Q: What does r2SCAN ΔSCF give for a metal with a share of the trapped electrons at interstitial H (charge -1; with two electrons trapped on metals) in amorphous InGaZnO4 (cooled at 270 K/ps) (remark: not checked against measurements; a learned potential made the glass; most sites may ionize in a larger cell; some sites include a lasting rearrangement of the glass; most sites are probably less stable than at charge +1)?
A: The 1σ spread of the Zn 2p core-level binding-energy shift over 7 sites where that atom is Zn is 0.38 eV.